Simulation summary

vdW-DF3-opt1 gives In substituting for Sn (site 1 of 3) in Sr2Cu3ZnSn4 (C222) (1 in 12) (remark: doubtful: it includes the strain energy of another functional's geometry) a substitution energy of 0.14 eV.